Simulation summary

compound & space group & system & functional & result \\
\hline
RbKBrI & P4/mmm & -1.6% biaxial strain in the (110) plane & PBEsol & lattice constant a 4.862 Å; lattice constant c 6.922 Å; density 3.363 g/cm³; mean distance to the nearest neighbour 3.404 Å; shortest distance from K to its first shell of neighbours 3.404 Å; longest distance from K to its first shell of neighbours 3.472 Å \\
orthorhombic Al$_2$PtCo$_3$Ir$_2$ & Pmmm, #47 & - & r2SCAN & lattice constant a 3.708 Å; lattice constant b 3.710 Å; lattice constant c 7.653 Å; density 12.78 g/cm³; mean distance to the nearest neighbour 2.609 Å; shortest distance from Ir to its first shell of neighbours 2.595 Å \\